{"formula": "clean (100)-oriented TiN surface", "case": "reaction [C6H6N]* + W(CO)6 → [C6H6N]W(CO)5* + CO at a full inhibitor layer of aniline (bound by aniline → C6H6N* + ½ H2; 4.5 per nm²), 1.78 nm² cell, gas at 10 Pa", "xc": "transition-state theory on rev-vdW-DF2//r2SCAN+rVV10", "remark": "not checked against measurements; from a constrained structure, not a true saddle; its electronic state is in doubt; the final products' energy is unknown; with estimated vibrations", "log10 of net reaction events per site per second at 150 °C, disregarding competing reactions": -67.0, "log10 of net reaction events per site per second at 250 °C, disregarding competing reactions": -54.6, "log10 of net reaction events per site per second at 350 °C, disregarding competing reactions": -46.1}
{"formula": "OH-terminated amorphous HfO2 (6.7 OH nm⁻²)", "case": "reaction O-[C3H9Si]* + ZnEt2 → O-ZnEt* + [C3H9Si]Et (ZnEt2 = diethylzinc) at a full inhibitor layer of (dimethylamino)trimethylsilane (bound by SiMe3(NMe2) + H* → SiC3H9* + C2H7N; 2.5 per nm²), 1.19 nm² cell, gas at 10 Pa", "xc": "transition-state theory on rev-vdW-DF2//r2SCAN+rVV10", "remark": "not checked against measurements; one patch of a glass that a learned potential made; with estimated vibrations", "log10 of net reaction events per site per second at 150 °C, disregarding competing reactions": -24.3, "log10 of net reaction events per site per second at 250 °C, disregarding competing reactions": -20.0, "log10 of net reaction events per site per second at 350 °C, disregarding competing reactions": -17.1}
{"formula": "pristine Ru(0001)", "case": "reaction Ru(tmm)(CO)3 → C7H5O3Ru* + H* (by C-H scission; Ru(tmm)(CO)3 = tricarbonyl(trimethylenemethane)ruthenium) at a full inhibitor layer of (dimethylamino)dimethyl(octyl)silane (bound by SiMe2(nOct)(NMe2) → SiC12H28N* + ½ H2; 1.9 per nm²), less one molecule per cell,, 1.57 nm² cell, gas at 10 Pa", "xc": "transition-state theory on optB88-vdW//r2SCAN+rVV10", "remark": "not checked against measurements; assumes that the H is carried off; from a constrained structure, not a true saddle; the reference layer relaxed to a lower form; the top may be a constrained point on the way into the layer; with estimated vibrations", "log10 of net reaction events per site per second at 150 °C, disregarding competing reactions": 2.9, "log10 of net reaction events per site per second at 250 °C, disregarding competing reactions": 2.1, "log10 of net reaction events per site per second at 350 °C, disregarding competing reactions": 1.6}
{"formula": "OH-terminated amorphous SiO2 (4.1 OH nm⁻²)", "case": "reaction O-H* + MoCl5 → O-MoCl4* + HCl at a full inhibitor layer of (dimethylamino)dimethyl(octyl)silane (bound by SiMe2(nOct)(NMe2) + H* → SiC10H23* + C2H7N; 2.8 per nm²), 1.45 nm² cell, gas at 10 Pa", "xc": "transition-state theory on rev-vdW-DF2//r2SCAN+rVV10", "remark": "not checked against measurements; a higher saddle may lie on the way; an unconfirmed saddle; one patch of a glass that a learned potential made; the separated products may be too high; the slab has a lower form; with estimated vibrations", "log10 of net reaction events per site per second at 250 °C, disregarding competing reactions": -28.0, "log10 of net reaction events per site per second at 400 °C, disregarding competing reactions": -21.9, "log10 of net reaction events per site per second at 550 °C, disregarding competing reactions": -18.0}
{"formula": "pristine Cu(111)", "case": "reaction [C6H5N]H* + Al(iBu)3 → [C6H5N]Al(iBu)2* + isobutane (Al(iBu)3 = triisobutylaluminium) at a full inhibitor layer of aniline (bound by aniline → C6H6N* + ½ H2; 5.4 per nm²), 1.48 nm² cell, gas at 10 Pa", "xc": "transition-state theory on r2SCAN+rVV10", "remark": "not checked against measurements; a lower path may exist; from a constrained structure, not a true saddle; the final products' energy is unknown; with estimated vibrations", "log10 of net reaction events per site per second at 150 °C, disregarding competing reactions": -64.9, "log10 of net reaction events per site per second at 250 °C, disregarding competing reactions": -53.0, "log10 of net reaction events per site per second at 350 °C, disregarding competing reactions": -44.8}
{"formula": "pristine W(110)", "case": "reaction SiH(NMe2)3 → SiH(NMe2)2* + NMe2* (SiH(NMe2)3 = tris(dimethylamino)silane) at a full inhibitor layer of butanethiol (bound by BuSH → C4H9S* + ½ H2; 6.1 per nm²), 1.48 nm² cell, gas at 10 Pa", "xc": "transition-state theory on r2SCAN+rVV10", "remark": "not checked against measurements; from a constrained structure, not a true saddle; the final products' energy is unknown; with estimated vibrations", "log10 of net reaction events per site per second at 150 °C, disregarding competing reactions": -112.3, "log10 of net reaction events per site per second at 250 °C, disregarding competing reactions": -91.7, "log10 of net reaction events per site per second at 350 °C, disregarding competing reactions": -77.6}